DFT results

GeSi3(001) in P2/m, 13.4 Å slab, dangling bonds saturated with H by DFT-PBE => calculated smallest direct gap 0.767 eV
PtZrS2Se2 in Pm by PBE0@PBE => calculated smallest direct gap 2.019 eV